Simulation summary

Crystal & System & Method & Remark & Change in work function on coating [eV] \\
\hline
bare Mo(110) & ordered monolayer of C6H6O (R-OH → RO* + ½ H2, R = phenyl), 3.58 molecules per nm², 1 per cell & optB88-vdW on rev-vdW-DF2 geometries & this kind of calculation missed its lab check; such changes were mostly too negative; noisy by about 0.05 eV; a ring has leant over, and binds through its carbons & -1.16 \\